{"compound": "Ga3BN4", "space_group": "P-43m", "method": "GGA-PBEsol", "Voigt–Reuss–Hill shear modulus [GPa]": 138.2, "Hill-averaged Young's modulus [GPa]": 343.9, "highest phonon frequency at q = 0 for the cell used in the calculation [cm-1]": 733.9, "mixing enthalpy with respect to F-43m BN and F-43m GaN [meV/atom]": 190.3, "polycrystalline Poisson's ratio ν (Hill average)": 0.244, "empirical-model Hv [GPa]": 20.87}
{"compound": "Na3Ir3Se5S", "space_group": "Cm", "method": "GGA-PBEsol", "Voigt–Reuss–Hill shear modulus [GPa]": 30.80, "Hill-averaged Young's modulus [GPa]": 79.20, "highest phonon frequency at q = 0 for the cell used in the calculation [cm-1]": 309.1, "mixing enthalpy with respect to R-3m NaIrS2 and R-3m NaIrSe2 [meV/atom]": 5.339, "polycrystalline Poisson's ratio ν (Hill average)": 0.286, "longitudinal sound velocity v_l (polycrystalline) [km s⁻¹]": 3.701}
{"compound": "Rh4Sn7Pb", "space_group": "P-43m", "method": "HSE06", "Voigt–Reuss–Hill shear modulus [GPa]": 29.75, "Hill-averaged Young's modulus [GPa]": 82.09, "highest phonon frequency at q = 0 for the cell used in the calculation [cm-1]": 183.9, "mixing enthalpy with respect to Fm-3m RhSn2 and Fm-3m RhPb2 [meV/atom]": 4.717, "polycrystalline Poisson's ratio ν (Hill average)": 0.380, "longitudinal sound velocity v_l (polycrystalline) [km s⁻¹]": 4.044}
{"compound": "MgAgCl3", "space_group": "R-3", "method": "LDA", "Voigt–Reuss–Hill shear modulus [GPa]": 9.55, "Hill-averaged Young's modulus [GPa]": 26.98, "C11 [GPa]": 80.74, "C12 [GPa]": 50.16, "C13 [GPa]": 40.66}
{"compound": "ordered InTe0.5Se0.5", "space_group": "P4mm", "method": "MACE-MPA-0 (machine-learned potential)", "Voigt–Reuss–Hill shear modulus [GPa]": 11.33, "Hill-averaged Young's modulus [GPa]": 30.03, "C11 [GPa]": 61.36, "C12 [GPa]": 36.66, "C13 [GPa]": 23.49, "C33 [GPa]": 22.51}
{"compound": "HgGa4P4S", "space_group": "R3m", "method": "PET-OMAD-S (machine-learned potential)", "Voigt–Reuss–Hill shear modulus [GPa]": 39.46, "Hill-averaged Young's modulus [GPa]": 100.7, "C11 [GPa]": 130.8, "C12 [GPa]": 45.59, "C13 [GPa]": 41.47, "C33 [GPa]": 157.0}
{"compound": "TaCoAl5", "space_group": "P4/mmm", "method": "PET-OMat-S (machine-learned potential)", "Voigt–Reuss–Hill shear modulus [GPa]": 69.10, "Hill-averaged Young's modulus [GPa]": 173.3, "C11 [GPa]": 198.7, "C12 [GPa]": 70.30, "C13 [GPa]": 73.56, "C33 [GPa]": 229.0}
{"compound": "ScZnGaAl", "space_group": "Pmmm", "method": "SevenNet-l3i5 (machine-learned potential)", "Voigt–Reuss–Hill shear modulus [GPa]": 33.58, "Hill-averaged Young's modulus [GPa]": 87.85, "polycrystalline Poisson's ratio ν (Hill average)": 0.308, "longitudinal sound velocity v_l (polycrystalline) [km s⁻¹]": 4.888, "transverse sound velocity v_t of the polycrystalline aggregate [km s⁻¹]": 2.574, "Debye characteristic temperature from elastic data [K]": 333.5}
{"compound": "LuGaO3", "space_group": "Imma", "method": "GGA-PBEsol", "Voigt–Reuss–Hill shear modulus [GPa]": 53.89, "Hill-averaged Young's modulus [GPa]": 147.3, "polycrystalline Poisson's ratio ν (Hill average)": 0.367, "longitudinal sound velocity v_l (polycrystalline) [km s⁻¹]": 5.351, "transverse sound velocity v_t of the polycrystalline aggregate [km s⁻¹]": 2.454}
{"compound": "Th4SiGe3Se4", "space_group": "C2/m", "method": "MACE-MPA-0 (machine-learned potential)", "Voigt–Reuss–Hill shear modulus [GPa]": 51.88, "Hill-averaged Young's modulus [GPa]": 130.7, "highest phonon frequency at q = 0 for the cell used in the calculation [cm-1]": 245.7, "polycrystalline Poisson's ratio ν (Hill average)": 0.260, "longitudinal sound velocity v_l (polycrystalline) [km s⁻¹]": 4.307, "transverse sound velocity v_t of the polycrystalline aggregate [km s⁻¹]": 2.454}
{"compound": "BaCaBiTaO6", "space_group": "R3", "method": "GGA-PBEsol", "Voigt–Reuss–Hill shear modulus [GPa]": 52.45, "Hill-averaged Young's modulus [GPa]": 137.1, "C11 [GPa]": 216.6, "C12 [GPa]": 100.2, "C13 [GPa]": 75.16}
{"compound": "RbSnGaF6", "space_group": "P1", "method": "GGA-PBEsol", "Voigt–Reuss–Hill shear modulus [GPa]": 11.40, "Hill-averaged Young's modulus [GPa]": 28.35, "polycrystalline Poisson's ratio ν (Hill average)": 0.244, "longitudinal sound velocity v_l (polycrystalline) [km s⁻¹]": 2.791, "transverse sound velocity v_t of the polycrystalline aggregate [km s⁻¹]": 1.625}
{"compound": "MgLuCu2", "space_group": "Fm-3m", "method": "SevenNet-l3i5 (machine-learned potential)", "Voigt–Reuss–Hill shear modulus [GPa]": 28.67, "Hill-averaged Young's modulus [GPa]": 76.97, "C11 [GPa]": 117.2, "C12 [GPa]": 63.32, "C44 [GPa]": 29.89, "polycrystalline Poisson's ratio ν (Hill average)": 0.342}
{"compound": "CaSn2S3", "space_group": "I4/mmm", "method": "PET-OMAD-S (machine-learned potential)", "Voigt–Reuss–Hill shear modulus [GPa]": 25.16, "Hill-averaged Young's modulus [GPa]": 66.00, "C11 [GPa]": 96.98, "C12 [GPa]": 61.44, "C13 [GPa]": 17.16, "C33 [GPa]": 140.0}
{"compound": "VMo4", "space_group": "R-3m", "method": "PET-OMat-S (machine-learned potential)", "Voigt–Reuss–Hill shear modulus [GPa]": 100.1, "Hill-averaged Young's modulus [GPa]": 263.5, "C11 [GPa]": 365.9, "C12 [GPa]": 167.4, "C13 [GPa]": 183.8, "C33 [GPa]": 347.8}
{"compound": "ScSbSe", "space_group": "P4/nmm", "method": "SevenNet-0 (machine-learned potential)", "Voigt–Reuss–Hill shear modulus [GPa]": 26.25, "Hill-averaged Young's modulus [GPa]": 68.41, "C11 [GPa]": 93.90, "C12 [GPa]": 54.90, "C13 [GPa]": 26.85, "C33 [GPa]": 116.0}